Calculated properties

compound  symmetry  system  functional  remark  result
zinc blende gallium(III) arsenide  F-43m  substitutional rhenium on the gallium site (Re(Ga)), energetically preferred configuration in each charge state  r²SCAN  -  one third of the trace of the isotropic elastic dipole tensor, Tr(P)/3, in the 0 charge state (positive if the defect expands the lattice) -0.3 eV
non-crystalline Si₂N₂O with functional groups at areal densities of 1.7 nm⁻² (NH₂), 3.4 nm⁻² (OH) and 3.4 nm⁻² (NH)  -  etch step (*O)SiF3 + HF(g) + HF(g) → *OH + HF(g) + SiF4(g) (HF breaking the last Si-O back bond, with a second HF as the proton's relay; once the site has reacted with 2 HF; the site also has a dative bond to *NH2), the Si whose 1.77 Å bond is severed, initially bonded to F (1.64, 1.64, 1.67 Å), N (1.75 Å) and O (1.77 Å), simulation cell of 1.18 nm²  r2SCAN+rVV10  its edge-sharing tetrahedra may be unusually reactive; one patch of a glass that a learned potential made; one site of one small amorphous model; the reference surface relaxed to a lower form; the surface is metastable, as it has a lower form  zero-point energy correction to the reaction energy from separated reactants to separated products 0.03 eV
4H-carborundum  -  carbon–magnesium defect pair (Cᵢ–Mg(Si)), 4H polytype, charge +1, spin 1/2, on the quasi-cubic site of Si, about Cs symmetry, nucleus: Si with 4 C at 1.87 to 1.95 Å, 3.04 Å from the atom with the most spin, mean of 2 alike  r2SCAN on HSE06 geometries  the isotropic part lacks core polarization  ²⁹Si a_iso -13.6 MHz; A_dip(²⁹Si) (A∥ = A_iso + 2A_dip) -2.26 MHz
hydroxylated monoclinic HfO2(-111), with 2.3 terminal OH and 2.3 bridging OH per nm²  -  C atom (in C12H30N4W; bonded to N and 3 C; C-N 1.44 Å, C-C 1.53 to 1.54 Å) of reacted W(NtBu)2(NMe2)2 (turned into C12H31N4OW (with OH from the slab, on Hf and O)), coverage 0.57 per nm²  r2SCAN ΔSCF on r2SCAN+rVV10 geometries  its lab check passed, but had no case like this; other products may be lower  C 1s BE (vs. E_vac of the adsorbate-free surface, one-point calibration to experiment) 291.33 eV
H_i near the interfaces of HfO₂ with a SiO₂ interlayer on Si(110)  -  1.2 Å into the Si from interface 1, the upper (110) face of Si against SiO2, bonded to 1 O at charge +1, bonded to 1 Si at charge -1  HSE06  one site in one model; this method missed its lab check  isotropic HFCC (29Si) of the atom with the largest spin population, charge state 0 -250.9 MHz
MFM capacitor at 0 V (ferroelectric: tetragonal P4mm PbTiO₃ (001), both electrodes: Pt (001))  -  TiO₂-terminated, 17 cation planes thick, fcc Pt electrodes lattice-matched to the film, sharp monodomain model, top interface's terminal cations fully replaced by Al, P up toward the top interface, cation planes numbered from the bottom (P-tail) interface  r2SCAN+rVV10  not checked against measurements  avg. cation Bader charge, cation plane no. 7 2.30 e; avg. cation Bader charge, cation plane no. 8 1.43 e; avg. cation Bader charge, cation plane no. 9 2.30 e; avg. cation Bader charge, cation plane no. 10 1.43 e; avg. cation Bader charge, cation plane no. 11 2.30 e; avg. cation Bader charge, cation plane no. 12 1.43 e
platinum at the [1-10] tilt Σ11 (113) symmetric coincidence-site-lattice grain boundary in FCC Rh  -  most compressed Rh substitutional site, solute coverage 1/0.84 nm⁻²  r²SCAN  this method missed its lab check  E_seg relative to a substitutional site in bulk Rh (negative if bound) 0.01 eV
non-crystalline In–Ga–Zn oxide with [In]:[Ga]:[Zn] = 5:1:6  -  mean spectrum of 56 random O atoms, defect-free, 1 eV broadening, energy axis calibrated against the measured ZnO peak  r2SCAN with half a core hole  such values missed their lab check; a learned potential made the glass  O K-edge absorption threshold (taken at a cross-section of 0.25 Mb) 531.47 eV; E_centroid (O K-edge XAS, 528–548 eV) 538.58 eV; O K-edge XAS peak position (1st of 2 peaks) 534.3 eV; O K-edge NEXAFS peak energy (2nd peak out of 2) 537.5 eV
non-crystalline In–Ga–Zn oxide with [In]:[Ga]:[Zn] = 1:1:4  -  Zn atom (bonded to 4 O at 1.89 to 2.14 Å), quenched structure 5, no defects  r2SCAN with semicore states  such values missed their lab check; a learned potential made the glass  C_Q (e²qQ/h) of ⁶⁷Zn -30.7 MHz
H/Si(100)-(2×1) at 1 ML coverage (one H on each dimerized Si)  -  band of the skeletal bend at CH bonded to two C and Si (mixed with the Si-C stretch of CH bonded to two C and Si; bend of CH bonded to two C; the lower in wavenumber of 2 such; one mode per cell) at the reacting site after the step Si-H* + CoCp2 → Si-C5H5* + CoH(C5H5), simulation cell of 1.2 nm²  PBEsol  not checked against measurements; the product may have lower forms; rough, from few k-points  IR band intensity per simulation cell (sum over both field directions parallel to the surface) 32 km/mol
initially bare diamond(100), with symmetric dimers (2×1), after adsorbing 7.9 HF per nm²  -  removal of one surface atom as CF4(g), cell area 1.01 nm²  rev-vdW-DF2//r2SCAN+rVV10  not checked against measurements; an upper bound; r2SCAN+rVV10's magnetism here may be an artefact  ΔE_rem (minimum over sites found, any ligands supplied by the surface) 8.45 eV
otherwise bare GaN(10-10)  -  reaction OH* + H* → O* + H2(g) (elimination from an adsorbed fragment; the group's H leaves with the other site's H, and its O atom bonds to that site) at two bonded surface atoms (Ga-OH and N-H), surface supercell of 1.32 nm²  r2SCAN+rVV10  not checked against measurements  ΔE_rxn (separated products) 4.55 eV; surface reaction energy excluding product desorption 4.35 eV; E_des (product) 0.19 eV